rev-vdW-DF2 predicts that the reaction Mo(CH2CHCH2)Cp(CO)2* + O* → Mo(CH2CHCH2)(CO)2* + cyclo[CH(O)CHCHCHCH]* on Mo(110) (remark: the saddle is only one stage's, and another may be higher; DFT didn't follow the whole path) has a breaking Mo-C bond distance at the TS of 2.97 angstrom, a d(C–O) at the transition state for the incipient bond of 1.45 angstrom, a TS imaginary mode frequency with a frozen slab (absolute value) of 66 cm⁻¹, a net QTAIM charge on the adsorbate in the transition state of -3.36 e and a zero-point energy contribution to the forward activation barrier of -0.03 eV.